Formula, Symmetry, Case, Method, Remark, Result
amorphous-phase In2O3, -, "In atom (bonded to 5 O; 3.92 Å from the defect) at interstitial H (charge +1; as a hydroxyl; nearest metals In at 2.5 Å, In at 2.6 Å, In at 2.9 Å, In at 3.1 Å and In at 3.3 Å)", DFT (r2SCAN), "such values missed their lab check, which had only other elements; a learned potential made the glass; the structure isn't a minimum in HSE06; the sign means little, as η is near 1", quadrupole coupling C_Q of ¹¹⁵In 194 MHz; field-gradient asymmetry η 0.90
gas-phase reaction SiF3(NEtMe) → SiF3(NHMe) + C2H4, -, -, CCSD(T)//PBE0-D3(BJ), not checked against measurements, reaction enthalpy at 298 K 73.5 kJ/mol
amorphous InGaZnO4 of low density (4.75 g/cm³), -, "Ga atom (bonded to 4 O at 1.81 to 1.90 Å), defect-free, quenched sample 5", DFT (r2SCAN), such values missed their lab check; a learned potential made the glass, quadrupole coupling C_Q of ⁷¹Ga 18.8 MHz; field-gradient asymmetry η 0.33
fluorinated (-111) surface of monoclinic HfO2 with 18.3 fluorine atoms per square nanometer, -, "one impact of a neutral 15 eV Ar atom, incident along the normal, aimed at a point 0.1 Å from the middle of the widest gap between the top atoms, on a line that passes 1.73 Å from F 1.0 Å above the top and 1.85 Å from F 0.3 Å above the top, slab at 0 K, depths below the host's highest atom, negative above it", r2SCAN molecular dynamics, "the total energy wasn't well conserved; one trajectory, not a mean", kinetic energy of the projectile (at 51.5 fs) 5.21 eV; kinetic energy of the projectile (at 64.5 fs) 5.10 eV; kinetic energy of the projectile (at 77.5 fs) 5.25 eV; kinetic energy of the projectile (at 90.4 fs) 5.27 eV; kinetic energy of the projectile (at 103.3 fs) 5.25 eV
silicon (Si), Fd-3m, "chromium interstitial at the 90° Shockley partial, Burgers vector 1/6⟨112⟩, line along ⟨110⟩, glide plane (111), core structure: glide set, with the double-period reconstruction, one defect per 15.4 Å of line", DFT (r2SCAN), not checked against measurements, "transition level above the bulk valence band (+1/0, in the bulk) 0.71 eV"
"methylated amorphous SiO2 (a model of SiOCH), with 2.8 Si-CH3 and 1.4 OH per nm²", -, "reaction O-H* + Ru(EtCp)(NC4H4) → O-Ru(EtCp)* + pyrrole (Ru(EtCp)(NC4H4) = (ethylcyclopentadienyl)(pyrrolyl)ruthenium) at a full inhibitor layer of acetic acid (bound by AcOH + OH* → C2H3O2* + H2O; 0.7 per nm²), 1.45 nm² cell, gas at 10 Pa", transition-state theory on HSE06-D3(BJ)//r2SCAN+rVV10, not checked against measurements; no saddle was found; one patch of a glass that a learned potential made; the products lie above the transition state; the slab may have a lower form; with estimated vibrations, "log10 of the net rate per site in s⁻¹, ignoring competing reactions (150 °C) -13.3; log10 of the net rate per site in s⁻¹, ignoring competing reactions (250 °C) -10.2; log10 of the net rate per site in s⁻¹, ignoring competing reactions (350 °C) -8.0"
the reaction Al(CH3)3I* → Al(CH3)2I* + CH3* on Cu(111), -, -, RPBE//rev-vdW-DF2, this method puts whole depositions too far uphill; an adsorbate has partly split, reaction energy (each species adsorbed separately) 0.02 eV
hydroxylated α-Al2O3(0001) slab carrying 15.3 bridging OH groups per square nanometer of surface, -, "surface O atom (bonded to 2 H and 2 Al; donating 3 H bonds to O; level with the adsorbate-free surface's top heavy atom) beside reacted hexafluoroacetylacetone (enol) (split into C5HF6O2 (with no bond to the surface) and H (on O)), surface coverage 0.73 nm⁻²", r2SCAN ΔSCF on r2SCAN+rVV10 geometries, "its lab check passed, but had no case like this; other products may be lower", "core-level O 1s binding energy (from the vacuum level of the adsorbate-free surface, calibrated to one measured line) 537.67 eV; core-level O 1s binding-energy shift (relative to the substrate's own line) 3.43 eV; initial-state part of the O 1s shift (relative to the substrate's own line) 2.63 eV; final-state (screening) part of the O 1s shift (relative to the substrate's own line) 0.80 eV"